DFT-r2SCAN gives neutral aluminum on the palladium site (site 1 of 5) in Sc₃Pd₁₂Al (space group P4/mmm, tetragonal) (32-atom simulation cell) a density of electronic states g(E) within roughly 0.4 eV on either side of the Fermi level of 0.447 states/eV per atom.
DFT-HSE06 gives the (0001) surface of Ni3Sn-type La3Al (space group P63/mmc) (10.7 Å film) (remark: doubtful: it includes the strain energy of another functional's geometry) a surface formation energy of 0.84 J/m².
DFT-HSE06 predicts that the (101̄0) surface plane of Zr₂NiZn₃ (space group P6₃/mmc, hexagonal) (8.8-Å-thick slab) has a WF of 3.54 eV.
DFT (LDA) predicts that a lead dopant on a copper site (site 2 of 2) in famatinite-type Cu₃SbSe₄ (16.7% Pb doping) has a density of electronic states g(E) within roughly 0.4 eV on either side of the Fermi level of 0.543 states/eV per atom.
DFT (LDA) predicts that PtPdNi₂Ge₄ (space group Pm, monoclinic) has a density of electronic states g(E) within roughly 0.4 eV on either side of the Fermi level of 0.344 states/eV per atom.
r2SCAN+SOC predicts that the (110) surface plane of Pt₄Pd₄Bi (space group I4/mmm, tetragonal) (12.0-Å-thick slab) (remark: doubtful: it includes the strain energy of another functional's geometry) has a surface formation energy of 1.96 J/m².
DFT-r2SCAN gives neutral tellurium on the titanium site in TlCuTiTe₃ (space group P1̄, triclinic) (36-atom simulation cell) a mean outward displacement of first-shell atoms from the defect site of 0.161 Å and a max. displacement of host atoms of 0.312 Å.
DFT-HSE06 gives the (112̄0) surface plane of Sc₄Ru₂PdGa (space group R3̄m, rhombohedral) (6.8-Å-thick slab) a WF of 3.88 eV.
WC predicts that Sr₆Zn₅Al (space group Cmmm, orthorhombic) has a density of electronic states g(E) within roughly 0.4 eV on either side of the Fermi level of 0.688 states/eV per atom.
rev-vdW-DF2 gives InSb₂S₄F (space group C2/m, monoclinic) a formation energy per atom of -0.78 eV atom⁻¹.
DFT-r2SCAN predicts that the (101̄0) surface plane of TiCrAs (space group P6̄2m, hexagonal) (5.7-Å-thick slab) (remark: doubtful) has a net magnetization of 0.51 Bohr magnetons per atom.
DFT-r2SCAN gives Cr₃Rh₅ (space group Amm2, orthorhombic) (remark: doubtful) a bulk modulus B_0 of 183 GPa.